Simulation summary

DD-RSH-CAM predicts that a Sc substitutional on Al in normal spinel MgAl2O4 (remark: this charge state isn't settled) has a d_min(Sc–O), q = -1 of 2.13 Å and a distance of the Sc atom from the lattice site, charge -1 of 0.00 Å.